Calculated properties

formula, symmetry, system, experiment, method, remark, result
α-GaLiO2, -, -, GaLiO2 (Pna21): static permittivity = 8.5 (for longitudinal-wave transducer element), DFT (PBEsol), -, static k value 16
TiCrC, R3m, "neutral C vacancy, 36-atom cell, from the pure elements", -, r2SCAN meta-GGA, -, formation energy 2.0 eV
Cs3Li2RbSb2, "Pm, monoclinic", -, -, vdW-DF-C09, doubtful: it includes the strain energy of another functional's geometry, ΔE_mix vs. Cmcm Cs2LiSb and Cmcm Rb2LiSb 2.485 meV/atom
AgInSe2 (11-20), "R-3m, rhombohedral", film 5.9 angstroms in thickness, -, PET-OMat-S (machine-learned potential), -, surface energy per unit area 0.5 J m⁻²